Crystal & Symmetry & Theory & n (E ⊥ c) & Refractive index for polarisation parallel to the c-axis \\
\hline
AgGaSnTe4 & I-4 & DFT-r2SCAN & 3.226 & 3.291 \\
tetragonal CuGa$_{5}$S$_{8}$ & P$\bar{4}$2m & DFT-r2SCAN & 2.459 & 2.523 \\